DFT results

compound & space group & theory & average DOS within approximately ±0.4 eV of the Fermi level [states/eV per atom] \\
\hline
TiRu6Si5 & Cmmm & GGA-PBEsol & 0.201 \\